Computed values

rev-vdW-DF2 predicts that the reaction Si(CH3)2(CHCH2)* → Si(CH3)(CHCH2)* + CH3* on Al-terminated θ-CuAl2(001) (remark: this method missed its lab check) has a transition-state energy relative to the adsorbed reactant of 1.03 eV.
r2SCAN+rVV10//rev-vdW-DF2 predicts that the reaction CH2CH(CH)O* → CH2CH(C)O* + H* on Mo(321) (remark: not checked against measurements) has a ΔEr (each adsorbed species calculated separately) of -0.80 eV.
HSE06 hybrid DFT gives the H interstitial next to the F interstitial in baddeleyite-type hafnium(IV) oxide (most favourable atomic arrangement for each defect charge) (remark: not checked against measurements) a lowest principal value of the force dipole tensor at defect charge q = 0 (positive when it dilates the crystal) of 0.6 eV, an intermediate eigenvalue of the elastic dipole tensor in charge state 0 (positive for lattice expansion) of 7.8 eV and a maximum eigenvalue of the elastic dipole tensor Pij for q = 0 (positive = expansive) of 9.1 eV.
LAK on r2SCAN geometries predicts that an O atom (bonded to 2 In and 1 Ga; 3.00 Å from the defect) at an O vacancy (charge 0; the missing O was bonded to 3 In and 1 Ga; nearest metals In at 1.8 Å, Ga at 1.9 Å, In at 2.6 Å, In at 3.4 Å and In at 3.6 Å) in amorphous InGaZnO_x (In/Ga/Zn molar ratio 2/1/1) (remark: such values missed their lab check; a learned potential made the glass) has a ¹⁷O quadrupole coupling C_Q (eQV_zz/h) of 3.99 MHz.